[r2SCAN + T-matrix and Boltzmann transport] AlSb, aluminum monovacancy (V_Al), charge -3, no free-carrier scattering, 1e20 defects/cm³ (remark: this method missed its lab check on dopants that give free carriers; the defect's scattering is probably a little low; the change in the bonds probably reaches beyond the atoms calculated; a lower structure may have been missed; this charge state may not be the stable one): 300 K lattice thermal conductivity with phonon MFPs boundary-limited to 20 nm = 3.79 W m⁻¹ K⁻¹, 300 K lattice thermal conductivity with phonon MFPs boundary-limited to 100 nm = 6.80 W m⁻¹ K⁻¹, 300 K lattice thermal conductivity with phonon MFPs boundary-limited to 1000 nm = 11.3 W m⁻¹ K⁻¹
[DD-PBE0 on HSE06 geometries] zircon-type HfSiO4, H_i–H_i pair, charge -1, spin 1/2, about C2 symmetry, nucleus: Si with 2 H at 1.58 Å and 4 O at 1.70 to 1.74 Å, 1.58 Å from the atom with the most spin (remark: this charge is never the stable one): N↑ − N↓ in the atom's Voronoi cell = 0.056 electrons